First-principles data

According to DFT-r2SCAN, neutral oxygen in an interstitial position in MnCoPd6 in P4/mmm (32-atom supercell, referenced to the pure elements) has a formation energy of 0.1 eV.
At the rVV10 level, a neutral hydrogen-site vacancy in Cu2PtC6N8H6 in P-3m1 (69-atom supercell, referenced to the pure elements) shows a formation energy of 2.0 eV.
According to DFT (LDA), a neutral silicon-site vacancy (next to 1 Ge, 3 Hf, 4 Si and 2 Ti) in ordered Hf0.5Ti0.5Ge0.25Si1.75 in C2 (24-atom supercell, referenced to the pure elements) (remark: doubtful: it includes the strain energy of another functional's geometry) has a formation energy of 2.8 eV.
According to DFT-PBEsol, a neutral rhodium-site vacancy in Sr3RhN3 in P6_3/m (28-atom supercell, referenced to the pure elements) has a formation energy of 3.6 eV.
At the mBEEF level, a neutral gallium-on-boron antisite defect in Ga4BAs5 in I-4 (40-atom supercell, referenced to the pure elements) (remark: doubtful: it includes the strain energy of another functional's geometry) shows a formation energy of -0.8 eV.
At the PET-MAD-S 1.6 (machine-learned potential) level, a neutral Ti vacancy in TiTaIr2 in P4/mmm (32-atom cell, from the pure elements) shows a formation energy of 2.2 eV.
According to optPBE-vdW, a neutral magnesium-on-platinum antisite defect in SrMgPt2Sn in I-4m2 (25-atom supercell, referenced to the pure elements) (remark: doubtful: it includes the strain energy of another functional's geometry) has a formation energy of 1.9 eV.
At the PET-OMAD-S (machine-learned potential) level, a neutral platinum-on-rhodium antisite defect in Ru2RhPt in P4mm (32-atom supercell, referenced to the pure elements) shows a formation energy of -0.1 eV.
According to r2SCAN+D3(BJ), a neutral Se interstitial in Mo4SSe6Te in P3m1 (48-atom cell, from the pure elements) (remark: doubtful: the cells may differ in a second way, such as a distortion that only some of them made, so their differences needn't come from the stated change) has a formation energy of 2.3 eV.
At the DFT-r2SCAN level, a neutral zirconium-site vacancy (site 2 of 3) in ordered Hf0.25Zr0.75Sb0.5As0.5 in P3m1 (32-atom supercell, referenced to the pure elements) shows a formation energy of 3.0 eV.
At the DFT-HSE06 level, a neutral Ba interstitial in Ba2IrPt3Ge4 in P-4m2 (30-atom cell, from the pure elements) (remark: doubtful: it includes the strain energy of another functional's geometry) shows a formation energy of 3.2 eV.
At the DFT-PBEsol level, a neutral palladium-site vacancy (site 2 of 4) in Pd7In3 in C2/m (30-atom supercell, Pd-rich conditions) (remark: doubtful: it relaxed to a cell whose proportions differ from the given one's by over 8%) shows a formation energy of 1.2 eV.